{"compound": "CaCdAl4", "space_group": "F-43m", "method": "revTPSS", "atomic volume [Å³ per atom]": 20}
{"compound": "InGa2P3", "space_group": "I-4m2", "system": "pressure: 4 GPa", "method": "GFN1-xTB (tight binding)", "atomic volume [Å³ per atom]": 22}
{"compound": "Hf2S", "space_group": "P63/mmc", "system": "ε_biax = +1.5% in the (0001) plane", "method": "MACE-MPA-0 (machine-learned potential)", "atomic volume [Å³ per atom]": 20}
{"compound": "In5GaP2Sb4", "space_group": "Cm", "method": "r²SCAN", "theoretical density [g/cc]": 5.369, "average nearest-neighbour interatomic distance [Å]": 2.623, "lattice constant a [Å]": 19.25, "unit cell dimension b [Å]": 4.431, "lattice parameter c [Å]": 8.886, "conventional unit cell angle β [°]": 103.2}
{"compound": "NbMoS3Se", "space_group": "P3m1", "system": "+0.75% [11-20] uniaxial strain", "method": "GFN1-xTB (tight binding)", "remark": "doubtful: it relaxed to a cell whose proportions differ from the given one's by over 8%; without LO-TO splitting", "top zone-centre optical mode [cm⁻¹]": 364}
{"compound": "Pt3Ni2Ag", "space_group": "P4/mmm", "method": "r²SCAN", "remark": "doubtful", "elastic stiffness c44 [GPa]": 85.31, "ν_H": 0.340, "longitudinal sound speed in the polycrystalline material [km/s]": 4.347, "polycrystalline shear wave velocity [km/s]": 2.140, "Θ_D (elastic) [K]": 295.7}
{"compound": "BaAgZn2Ga", "space_group": "Imm2", "system": "pressure: 4 GPa", "method": "HSE06", "calculated E_gap [eV]": 0.0}
{"compound": "SrW2Si2C", "space_group": "P4/mmm", "method": "HSE06", "lowest zone-center optical phonon frequency (negative if imaginary) [cm⁻¹]": 129.4}
{"compound": "Na3EuBi2S6", "space_group": "C2/m", "method": "PBEsol", "ν_H": 0.263, "longitudinal sound speed in the polycrystalline material [km/s]": 3.897, "polycrystalline shear wave velocity [km/s]": 2.211, "Θ_D (elastic) [K]": 256.1}
{"compound": "CdVPd2", "space_group": "P4/mmm", "method": "PBEsol", "Θ_D (elastic) [K]": 351.4}
{"compound": "Cs2AgRhCl6", "space_group": "Fm-3m", "method": "PET-OMat-S (machine-learned potential)", "lowest zone-center optical phonon frequency (negative if imaginary) [cm⁻¹]": 44.77}
{"compound": "Sc2AuIn", "space_group": "P4/mmm", "method": "LDA", "formation energy [eV/atom]": -0.7}
{"compound": "Al2B4N3P3", "space_group": "C222", "method": "LDA", "formation energy [eV/atom]": -0.6}
{"compound": "CuPdP", "space_group": "F-43m", "method": "rMS-RPBEl", "density of states within about 0.2 eV of the Fermi energy [states/eV per atom]": 0.488, "avg. Fermi velocity v_F [10⁵ m/s]": 7.895}
{"compound": "CdSiF6", "space_group": "R-3", "method": "SevenNet-0 (machine-learned potential)", "elastic stiffness c44 [GPa]": 33.21, "ν_H": 0.176, "longitudinal sound speed in the polycrystalline material [km/s]": 3.723, "polycrystalline shear wave velocity [km/s]": 2.335, "Θ_D (elastic) [K]": 320.6}
{"compound": "chalcopyrite ZnGeP2", "space_group": "I-42d", "system": "-0.5% biaxial strain in the (110) plane", "method": "r²SCAN", "ε_zz (z normal to the (110) plane) [%]": 0.263}
{"compound": "BiSbS2Br2", "space_group": "P-1", "method": "r2SCAN+D3(BJ)", "remark": "doubtful", "m_h* (harmonic average over directions) [m_0]": 1.101}
{"compound": "RaIn2H6", "space_group": "R3m", "method": "PBEsol", "m_e* [m_0]": 0.49}
{"compound": "ordered AlP0.75As0.25", "space_group": "P-4m2", "method": "r²SCAN", "lowest zone-center optical phonon frequency (negative if imaginary) [cm⁻¹]": 103.4}
{"compound": "ZrGeS2Se2", "space_group": "P-3m1", "method": "rVV10", "calculated E_gap [eV]": 0.0}
{"compound": "TlK2InCl4", "space_group": "P2/m", "method": "PET-OMAD-S (machine-learned potential)", "compression modulus [GPa]": 21}
{"compound": "ordered In0.5Ga0.5P", "space_group": "Pmc21", "expt.": "In0.5Ga0.5P (alloy, F-43m): band gap 1.9 eV (298 K, direct, random alloy (disordered Ga/In))", "method": "HSEsol", "calculated lowest direct band-gap energy E_dir [eV]": 1.735}
{"compound": "Ti3Ta6Mo2W", "space_group": "Immm", "method": "EAM (force field)", "polycrystalline shear wave velocity [km/s]": 2.369, "Θ_D (elastic) [K]": 306.1}
{"compound": "In2Ga3AlN6", "space_group": "P3m1", "method": "PBEsol", "compression modulus [GPa]": 167}
{"compound": "Ca5As7P", "space_group": "Cm", "method": "PET-OMAD-S+D3(BJ) (machine-learned potential)", "atomic volume [Å³ per atom]": 23}
{"compound": "ordered AlTlS0.5Se1.5", "space_group": "P3m1", "system": "-3% biaxial (0001) strain at constant perpendicular cell length", "method": "r²SCAN", "remark": "without LO-TO splitting", "top zone-centre optical mode [cm⁻¹]": 418}
{"compound": "Hf4WCr", "space_group": "P4/mmm", "method": "r²SCAN", "calculated E_gap [eV]": 0.0}
{"compound": "ZrTa2CN2", "space_group": "I4mm", "method": "PBEsol", "compression modulus [GPa]": 295}
{"compound": "Fe5NiGa2", "space_group": "I4/mmm", "method": "HSE06", "density of states within about 0.2 eV of the Fermi energy [states/eV per atom]": 0.337, "spin polarisation in the vicinity of the Fermi level [%]": -28.69, "largest atomic spin magnetic moment [μ_B]": 3.098}
{"compound": "ordered MgS0.5Se0.5", "space_group": "I-42d", "system": "ε_biax = -3% in the (001) plane", "method": "PBEsol", "atomic volume [Å³ per atom]": 24}
{"compound": "InB3N4", "space_group": "P-43m", "method": "LAK", "m_e* [m_0]": 0.77}
{"compound": "La3FeSb", "space_group": "P4mm", "method": "r²SCAN", "formation energy [eV/atom]": -0.5}